First-principles data

amorphous HfO2 film surface with an areal OH density of 6.7/nm², reaction Hf(NMe2)4 → HfC8H24N4(H)* (in which the surface's O-H bond parts, with what it took from the surface in brackets; Hf(NMe2)4 = tetrakis(dimethylamido)hafnium) at a full inhibitor layer of 1-hexyne (bound by BuCCH + OH* → C6H9* + H2O; 5.0 per nm²), 1.19 nm² supercell, gas pressure 10 Pa by transition-state theory on HSE06-D3(BJ)//r2SCAN+rVV10 (remark: not checked against measurements; a higher saddle may lie on the way; an unconfirmed saddle; one patch of a glass that a learned potential made; the inhibitors move aside, over an unknown barrier; with estimated vibrations) -> Arrhenius activation energy for reaction from the adsorbed state (250 °C) 2.99 eV, log10(k/s⁻¹) from the adsorbed state at 250 °C -18.9, lg(rf / s⁻¹) per site, reverse reaction excluded, T = 250 °C -30.3
bare TiN(100), reaction [C3H7O]* + MoO2Cl2 → Cl* + [C3H7O]MoO2Cl at a full inhibitor layer of isopropanol (bound by iPrOH → C3H7O* + ½ H2; 5.0 per nm²), less one molecule per cell,, 1.78 nm² cell by r2SCAN+rVV10 -> net Bader charge of the reacting Ti atom at the TS 1.88 e, net Bader charge of the reacting O atom at the TS -1.18 e, net Bader charge of the reacting Mo atom at the TS 2.30 e, net Bader charge of the reacting Cl atom at the TS -0.64 e
W(110), with half a layer of O in threefold hollows (2×1), reaction HfCl4 → HfCl3* + Cl* at a full inhibitor layer of butanethiol (bound by BuSH → C4H9S* + ½ H2; 5.3 per nm²), 1.70 nm² cell by optB88-vdW//r2SCAN+rVV10 (remark: not checked against measurements; from a constrained structure, not a true saddle) -> ΔE‡ relative to the separated reactants 4.34 eV, activation energy from the adsorbed state 4.85 eV
clean Ru(0001), TiBr4 adsorbed on a full inhibitor layer of aniline (bound by aniline → C6H6N* + ½ H2; 1.9 per nm²), lateral cell area: 1.57 nm² by r2SCAN+rVV10 -> shortest distance from the molecule's Br to the surface's Ru 2.60 Å, nearest-neighbor distance from the molecule's Ti to inhibitor N 2.15 Å, h(Ti) of the precursor above the uppermost heavy atom of the unperturbed layer 1.9 Å, net Bader charge of the adsorbed molecule -0.28 e
α-cristobalite SiO2(101) with 4.9 NH2 per nm², reaction N-H* + MoOCl4 → N-MoCl4(OH)*, 1.63 nm² cell, gas at 10 Pa by transition-state theory on rev-vdW-DF2//r2SCAN+rVV10 (remark: this method missed its lab check on sticking probabilities; includes a surface proton's move; other bonds change too; the product can fall back, so it assumes a further step that takes 1 s; the saddle may be that of another motion; the slab has a lower form; the surface is metastable, as it has a lower form; with estimated vibrations) -> log10(r_net / s⁻¹) per site at 150 °C, competing reactions neglected -17.2, log10(r_net / s⁻¹) per site at 250 °C, competing reactions neglected -16.7, log10(r_net / s⁻¹) per site at 350 °C, competing reactions neglected -16.4, log10(r_net / s⁻¹) per site at 450 °C, competing reactions neglected -16.1